Computed values

With r2SCAN meta-GGA, we obtain for TmMnC (space group #131) a spin polarisation of the current along its most favourable direction of 47 %, a maximal altermagnetic spin-splitting energy of 1.88 eV, an average AM spin splitting of 0.943 eV and a stabilization energy of the best altermagnetic state over the best non-altermagnetic state of 0.9 meV per magnetic atom.